Q: What does r2SCAN+rVV10 on r2SCAN geometries give for cleavage through a sheet of Li on Ru sites in the (0001) plane of Ru in P63/mmc (3.95 Li per nm² or 1 per 4 primitive cells of the plane, neutral cell, cut between atomic planes 2.13 Å apart) (remark: not checked against measurements)?
A: The change in the work of rigid separation from the pure host value, per lithium atom is -1.30 eV, the ideal cleavage strength (rigid separation, estimated at the opening where the r2SCAN stress peaks) is 36.2 GPa and the relative change in maximum cleavage stress with respect to the pristine crystal, estimated at the separation where the r²SCAN traction peaks is -13.9 %.

Q: What does DFT (r2SCAN) give for (111) cleavage through a layer of substitutional Li on Cu sites in cubic Cu (copper) in Fm-3m (4.52 Li per nm² or 1 per 4 primitive cells of the plane, neutral cell, cut between atomic planes 2.06 Å apart) (remark: not checked against measurements)?
A: The change in the work of rigid separation from the pure host value, per lithium atom is -0.19 eV, the σ_max of the rigid traction–separation curve is 20.6 GPa and the relative change in maximum cleavage stress compared with the pristine crystal is -7.5 %.

Task: estimate the PBEsol on rescaled r2SCAN geometries result for (10-10) cleavage through a layer of interstitial Li in hexagonal AlN (aluminium nitride) in P63mc (wurtzite structure, 1.62 Li per nm² or 1 per 4 primitive cells of the plane, neutral cell, cut between atomic planes 1.79 Å apart, with Al and N outermost on both sides) (remark: not checked against measurements).
Answer: change in the work of rigid separation from the pure host value, per lithium atom -3.32 eV, ideal cleavage strength (rigid separation, estimated at the opening where the r2SCAN stress peaks) 36.9 GPa and relative change in maximum cleavage stress with respect to the pristine crystal, estimated at the separation where the r²SCAN traction peaks -12.3 %